First-principles data

Formula & Symmetry & Case & Functional & Result \\
\hline
BaAs$_{2}$O$_{6}$ & No. 5 & temperature: 300 & r2SCAN+rVV10 & lattice thermal conductivity in its best direction at 300 K by the Boltzmann equation in r2SCAN 0.90 W/(m K); mean lattice thermal conductivity with one isotope of each element at 300 K by the Boltzmann equation in r2SCAN 0.80 W/(m K); share of the heat-carrying phonons' scattering that is by four-phonon collisions at 300 K by the Boltzmann equation in r2SCAN 22.0 %; free path beyond which half of the heat is carried at 300 K by the Boltzmann equation in r2SCAN 7.9 nm; lattice thermal conductivity along a at 300 K by the Boltzmann equation in r2SCAN 0.90 W/(m K); lattice thermal conductivity along b at 300 K by the Boltzmann equation in r2SCAN 0.74 W/(m K) \\
CoNiSi$_{4}$ & No. 166 & - & r²SCAN & shear modulus 88 GPa; Young's modulus 228 GPa \\